First-principles data

Ba2CoWO6 (space group Fm-3m), (001) biaxial strain, ε = +1.5% by DFT (PBEsol) → mass density 7.795 g/cm3, mean NN distance 2.125 Å, shortest bond length from Ba to its first coordination sphere 2.835 Å, longest center-to-vertex distance in the Ba coordination polyhedron 2.879 Å, out-of-plane strain ε⊥ for the (001) orientation -1.686 %
AcI3 (space group P6_3/m) by DFT (r2SCAN) → mass density 5.835 g/cm3, mean NN distance 3.431 Å, cell length a 8.996 Å, cell parameter along the c axis 4.936 Å, ⟨dNN⟩ (I site, 3-fold coordination) 3.476 Å
CuAu-ordered GaAlN2 (space group P-4m2) by DFT (PBEsol) → mass density 4.743 g/cm3, mean NN distance 1.908 Å
Cd2MgSe3 (space group P3m1) by DFT (PBEsol) → mass density 4.886 g/cm3, mean NN distance 2.603 Å, cell length a 4.276 Å, cell parameter along the c axis 10.43 Å, ⟨dNN⟩ (Mg site, 4-fold coordination) 2.582 Å